Calculations on ZrCoGe [P4/nmm] with HSE06 hybrid DFT yield a volume of 15 Å³/atom.

Calculations on NbPt2Ag [P4/mmm] with r2SCAN meta-GGA yield a density of states within about 0.2 eV of the Fermi level of 0.647 states/eV per atom, a mean Fermi velocity of 4.104 10⁵ m/s, a Drude plasma energy (mean over directions) of 4.588 eV, a Drude plasma energy (in the basal plane) of 4.174 eV, a Drude plasma energy (along c) of 5.320 eV and a resistivity times mean free path, ρλ (mean over directions) of 11.29 10⁻¹⁶ Ω m².

Calculations on TaW2Nb [Immm] with HSE06 hybrid DFT yield a density of states within about 0.4 eV of the Fermi level of 0.649 states/eV per atom and a highest zone-centre vibration of the computed cell of 260.8 cm⁻¹.

With HSE06+BSE, we obtain for RbC2O2 [C2/m] (on the lattice of CsC2O2) a binding energy of the lowest direct exciton of 3.232 eV.

With r2SCAN meta-GGA, we obtain for Ba3La4O9 [R-3] (remark: without LO-TO splitting) a top optical phonon of 635 cm-1.

Calculations on Mg3CdS4 [P-4m2] with r2SCAN meta-GGA (remark: without LO-TO splitting) yield a top optical phonon of 398 cm-1.

Calculations on HfZrCSe [P-6m2] (at the lattice parameters of HfZrCS) with r2SCAN meta-GGA yield a phonon-limited resistivity at 300 K of 14 μΩ cm.

Calculations on MgBe3S2Te2 [R3m] with OFR2 yield a volume of 20 Å³/atom.